First-principles data

Within HSE06, ZrCl2 (Pnma) is found to have a calculated band gap of 1.03 eV.

CuLiO₂ (No. 12) was studied in HSE06, where its calculated band gap equals 2.42 eV.

Within HSE06, NdTaO4 (C2/c) (remark: 4f levels left out) is found to have a calculated band gap of 5.82 eV.

Within HSE06, LuIrF6 (R-3) is found to have a calculated band gap of 4.57 eV.